## Cd4SeTe3 (Pmm2)
DFT-PBEsol results
wavenumber of the lowest-lying optical phonon at the Brillouin zone centre (negative if imaginary): 32.47 cm⁻¹
average lattice thermal conductivity at 300 K: 4.329 W/mK
average lattice thermal conductivity of the isotopically pure crystal at 300 K: 4.377 W/mK

## TiNiP (P-6m2, no. 187)
PET-OMat-S (machine-learned potential) results
bulk modulus: 170 GPa

## Gd2B (R-3m, no. 166)
DFT-PBEsol results
a-axis lattice constant: 3.797 Å
unit-cell edge length c: 17.77 Å
density: 7.306 g/cm³
average nearest-neighbor distance ⟨dNN⟩: 2.586 Å

## ZrSnPtS6 (P3m1, no. 156)
HSE06+D3(BJ) results
formation energy from the elements: -1.0 eV atom⁻¹

## HfPtSe3Te (P3m1, no. 156), biaxial ε∥ = +1.5%, (0001) plane
HSE06+D3(BJ) results
volume per atom: 23 Å³ per atom

## TaNb3P4 (Cm, no. 8)
DFT-r2SCAN results
mean bond length at the P site for 6-fold coordination: 2.540 Å

## AlInGaBAs4 (Pm, no. 6), 1.5 GPa
DFT-HSE06 results
remark: without LO-TO splitting
highest-frequency Γ mode without LO–TO splitting: 595 cm⁻¹

## Al4SiO8 (C2/m, no. 12)
DFT-PBEsol results
formation energy from the elements: -3.0 eV atom⁻¹

## Au2TeS3 (Cc)
HISS results
theoretical Eg: 1.8 eV

## ilmenite cadmium metastannate, uniaxially strained by +1.5% along [11-20], zero transverse strain
DFT-HSE06 results
theoretical Eg: 2.7 eV
lab value: unstrained CdSnO3 (ilmenite, R-3): band gap 3.07 eV

## NbAuIn2 (P4/mmm), on the lattice of NbCuIn2
DFT-r2SCAN results
(ρλ)_ab: 20.97 10⁻¹⁶ Ω m²
(ρλ)_c: 21.06 10⁻¹⁶ Ω m²

## Ti2ZrC (P6_3/mmc, no. 194)
OFR2 results
volume per atom: 15 Å³ per atom

## Ba3Zn2As4 (C2/m, no. 12), keeping the Ba3Zn2P4 lattice
DFT-r2SCAN results
theoretical Eg: 0.0 eV

## AgInSn (P6_3mc, no. 186)
DFT-r2SCAN results
DOS within ~0.2 eV of EF: 0.437 states/eV per atom
direction-averaged Drude plasma frequency: 7.226 eV
intraband plasma energy for polarisation parallel to the basal plane: 7.296 eV
c-axis Drude plasma frequency: 7.084 eV
product of resistivity and electron mean free path, averaged over directions: 10.20 10⁻¹⁶ Ω m²
(ρλ)_ab: 10.30 10⁻¹⁶ Ω m²

## CdIr2Sn2 (P-3m1, no. 164), biaxial ε∥ = +1%, (0001) plane
HISS results
DOS within ~0.2 eV of EF: 0.296 states/eV per atom
strain energy: 3.122 meV atom⁻¹
mean in-plane stress (negative in compression): 2.535 GPa

## rock-salt CaO (Fm-3m), -2% biaxial strain in the (111) plane
DFT-r2SCAN results
strain energy: 9.432 meV atom⁻¹
mean in-plane stress (negative in compression): -5.307 GPa

## AgCuAl2Te4 (I-42m)
DFT-PBEsol results
C13: 45.12 GPa
C33: 71.60 GPa
C44: 27.56 GPa
Poisson's ratio (Voigt–Reuss–Hill average): 0.332
polycrystalline P-wave velocity: 3.893 km/s
speed of sound (shear waves, polycrystal): 1.953 km/s

## Ca4BiTe2Br (I4/mmm, no. 139)
r²SCAN+D4 results
remark: doubtful
me*: 0.38 m_e

## Bi4Sb2S3 (P-3m1, no. 164), biaxial ε∥ = +2.25%, (0001) plane
HSE06+D3 results
remark: without LO-TO splitting
highest-frequency Γ mode without LO–TO splitting: 219 cm⁻¹

## SnC (P3m1), +1.6% biaxial strain in the (0001) plane
DFT-PBEsol results
remark: doubtful
static dielectric constant κ: 15

## NaLiSnF6 (P312, no. 149)
DFT-PBEsol results
wavenumber of the lowest-lying optical phonon at the Brillouin zone centre (negative if imaginary): 102.4 cm⁻¹
ε∞ (isotropic average): 2.155
orientationally averaged refractive index in the long-wavelength limit: 1.468
extraordinary minus ordinary refractive index: 0.005

## SrPtZnAl2 (I4mm, no. 107)
DFT-PBEsol results
bulk resistivity at room temperature: 19 μΩ-cm

## Cd2Si2AsN3 (C2, no. 5)
DFT (LDA) results
remark: doubtful: it includes the strain energy of another functional's geometry
formation energy from the elements: -0.7 eV atom⁻¹

## Ta2IrCo3 (R-3m, no. 166)
DFT-HSE06 results
remark: doubtful: the cells may be in different spin or electronic states, so their differences needn't come from the stated change
volume per atom: 14 Å³ per atom

## cinnabar (HgS) (P3221), -0.8% biaxial strain in the (11-20) plane
DFT (LDA) results
strain energy: 0.664 meV atom⁻¹
mean in-plane stress (negative in compression): -0.585 GPa

## YPt2Li (I4/mmm, no. 139)
DFT-PBEsol results
remark: without LO-TO splitting
highest-frequency Γ mode without LO–TO splitting: 389 cm⁻¹

## InAl3As4 (P3m1, no. 156)
DFT-PBEsol results
volume per atom: 24 Å³ per atom

## gray elemental selenium, 6 GPa
rev-vdW-DF2 results
wavenumber of the lowest-lying optical phonon at the Brillouin zone centre (negative if imaginary): 137.7 cm⁻¹

## SnZn3Se2STe (Cm)
DFT-HSE06 results
formation energy from the elements: -0.6 eV atom⁻¹

## K2CdSnS4 (C2)
DFT-PBEsol results
speed of sound (shear waves, polycrystal): 1.741 km/s
elastic Debye temperature θD: 191.1 K

## SrMg2Bi2 (I4/mmm, no. 139), biaxial ε∥ = +1%, (001) plane
DFT-HSE06 results
volume per atom: 31 Å³ per atom

## CsRbHOBr (P1, no. 1), keeping the CsRbHOCl lattice
DFT-PBEsol results
remark: without LO-TO splitting
highest-frequency Γ mode without LO–TO splitting: 3628 cm⁻¹